Calculated properties

LC-ωPBE-D3(BJ)/SMD//B3LYP-D4 with no outer waters and a literature proton hydration energy gives the aqueous equilibrium [Ru(OH)4(H2O)2] + NO3⁻ + H⁺ ⇌ [Ru(NO3)(OH)3(H2O)2] + H2O (ligand, in any protonation state: nitrate) (remark: not checked against measurements, and ωB97M-V/SMD's mean absolute error on binding constants is 9.3 log units) a logarithm of the equilibrium constant (log_10 K) at 25 °C of 4.8.

ωB97M-V/SMD//B3LYP-D4 with no outer waters predicts that the aqueous equilibrium [TiO(C2H5NO2)(H2O)4]²⁺ + C2H5NO2 ⇌ [TiO(C2H5NO2)2(H2O)3]²⁺ + H2O (ligand, in any protonation state: glycinate) (remark: not checked against measurements, and ωB97M-V/SMD's mean absolute error on binding constants is 9.3 log units) has a logarithm of the equilibrium constant (log_10 K) at 25 °C of 7.5 and a standard free energy of reaction (ΔG°_r, 25 °C) of -42.8 kJ/mol.

ωB97M-V/SMD//B3LYP-D4 with 12 explicit outer waters gives the reaction [MoO(OH)3(H2O)] + C6H6O2 ⇌ [MoO(C6H4O2)(OH)(H2O)2] + H2O in aqueous solution (ligand, in any protonation state: catecholate) (remark: not checked against measurements, and ωB97M-V/SMD's mean absolute error on binding constants is 2.5 log units) a logarithm of the equilibrium constant (log_10 K) at 25 °C of 3.2 and a standard free energy of reaction (ΔG°_r, 25 °C) of -18.4 kJ/mol.

r2SCAN-D4/SMD//B3LYP-D4 with no outer waters predicts that the reaction of [B(OH)4]⁻ with C6H8O7 in water to give [B(C6H5O7)(OH)]⁻ and 3 H2O (ligand, in any protonation state: citrate) (remark: not checked against measurements, and ωB97M-V/SMD's mean absolute error on binding constants is 9.3 log units) has a logarithm of the equilibrium constant (log_10 K) at 25 °C of 15.1.

ωB97M-V/SMD//B3LYP-D4 with 12 explicit outer waters predicts that the aqueous equilibrium [Pt(OH)4(H2O)2] + C2H2O4 ⇌ [Pt(C2O4)(OH)2(H2O)2] + 2 H2O (ligand, in any protonation state: oxalate) (remark: not checked against measurements, and ωB97M-V/SMD's mean absolute error on binding constants is 2.5 log units) has a logarithm of the equilibrium constant (log_10 K) at 25 °C of 7.2 and a standard free energy of reaction (ΔG°_r, 25 °C) of -41.3 kJ/mol.

r2SCAN-D4/SMD//B3LYP-D4 with no outer waters gives the aqueous equilibrium [Zr(OH)4(H2O)2] + C8H6O4 ⇌ [Zr(C8H4O4)(OH)2(H2O)3] + H2O (ligand, in any protonation state: phthalate) (remark: not checked against measurements, and ωB97M-V/SMD's mean absolute error on binding constants is 9.3 log units) a logarithm of the equilibrium constant (log_10 K) at 25 °C of 8.1.

ωB97M-V/C-PCM//B3LYP-D4 with no outer waters gives the aqueous equilibrium [Zr(OH)2(H2O)6]²⁺ + C4H6O5 ⇌ [Zr(C4H4O5)(H2O)5]²⁺ + 3 H2O (ligand, in any protonation state: L-malate) (remark: not checked against measurements, and ωB97M-V/SMD's mean absolute error on binding constants is 9.3 log units) a logarithm of the equilibrium constant (log_10 K) at 25 °C of 3.8.

ωB97M-V/SMD//B3LYP-D4 with 12 explicit outer waters plus a DLPNO-CCSD(T) correction found without them gives the aqueous equilibrium [SiO(OH)3]⁻ + C6H6O ⇌ [SiO(C6H5O)(OH)2]⁻ + H2O (ligand, in any protonation state: phenolate) (remark: not checked against measurements, and ωB97M-V/SMD's mean absolute error on binding constants is 2.5 log units) a logarithm of the equilibrium constant (log_10 K) at 25 °C of -1.3.

ωB97M-V/SMD//B3LYP-D4 with 12 explicit outer waters plus a DLPNO-CCSD(T) correction found without them gives the solution equilibrium [MoO4]^2- + C7H6O3 <=> [MoO3(C7H4O3)(H2O)]^2- with water as the solvent (ligand, in any protonation state: salicylate) (remark: not checked against measurements, and ωB97M-V/SMD's mean absolute error on binding constants is 2.5 log units) a logarithm of the equilibrium constant (log_10 K) at 25 °C of 5.5.

r2SCAN-D4/SMD//B3LYP-D4 with no outer waters gives the reaction [WO2(C2H4NO2)(OH)2]⁻ + C2H5NO2 ⇌ [WO3(C2H4NO2)(C2H5NO2)]⁻ + H2O in aqueous solution (ligand, in any protonation state: glycinate) (remark: not checked against measurements, and ωB97M-V/SMD's mean absolute error on binding constants is 9.3 log units) a logarithm of the equilibrium constant (log_10 K) at 25 °C of -0.6.

r2SCAN-D4/SMD//B3LYP-D4 with 12 explicit outer waters gives the reaction [MoO(OH)3(H2O)] + C4H6O6 ⇌ [MoO(C4H4O6)(OH)(H2O)2] + H2O in aqueous solution (ligand, in any protonation state: L-tartrate) (remark: not checked against measurements, and ωB97M-V/SMD's mean absolute error on binding constants is 2.5 log units) a logarithm of the equilibrium constant (log_10 K) at 25 °C of 4.7.